DFT results

Compound, Symmetry, Method, Incompressibility [GPa]
NaCaSbO4, "P2_1/c, monoclinic", r2SCAN, 72
ScPd2Zn, "I4/mmm, tetragonal", r2SCAN, 140
BaY4Ga5, "Cmcm, orthorhombic", r²SCAN+rVV10, 45
KLiDy2Mo4O16, "C2/c, monoclinic", r²SCAN+rVV10, 65
MgIn14RuO24, C2, r2SCAN, 167
MAB phase Mn2AlB2, "Cmmm, orthorhombic", r2SCAN, 137
La4SnBiON, "Pmn2_1, orthorhombic", r2SCAN, 34
CoGa7Sb8, "F-43m, cubic", r²SCAN+rVV10, 56
CaNi4B, "P6/mmm, hexagonal", r2SCAN, 151
Nb2BS2, "R-3m, rhombohedral", r²SCAN+rVV10, 73
Mg30SnSe32, "Amm2, orthorhombic", r²SCAN+rVV10, 65
GeSeS, "P2_1/c, monoclinic", r²SCAN+rVV10, 16
Cs7AsTe2, "P2_1/m, monoclinic", r²SCAN+rVV10, 12
InAlO3, "Pnma, orthorhombic", r²SCAN+rVV10, 166
TbFeSi2, "P2_1/m, monoclinic", r2SCAN, 104
Ti3Ru5B2, P4/mbm, r2SCAN, 259
FePt2Zn, "I4/mmm, tetragonal", r2SCAN, 211
Co4Ni5Pt9, "Cmmm, orthorhombic", r2SCAN, 233
Zr4Ge3, "I-43d, cubic", r2SCAN, 127
PdPtIn2, "Fm-3m, cubic", r²SCAN+rVV10, 157
ZnAlON, R32, r2SCAN, 142
MnFe2VSb(PO4)6, "R3, rhombohedral", r²SCAN+U, 59
Zn3As2O6, "Pbam, orthorhombic", PBEsol, 50
CaNd2Pt2, R-3, r2SCAN, 63
CuPt2O3, "P2/m, monoclinic", r2SCAN, 190
Zn2Be3Si5N10, "Pc, monoclinic", r2SCAN, 224
Sc3GeN2, "P6_3/mmc, hexagonal", r2SCAN, 150
MgThN2, R-3m, r2SCAN, 133
Tl2CdO2, P-3m1, r2SCAN, 33
Zn2SnSiN4, Pna21, r²SCAN+rVV10, 182
Fe3Si, "Pm-3n, cubic", r2SCAN, 178
CaSc2TeO7, "Cmcm, orthorhombic", r2SCAN, 157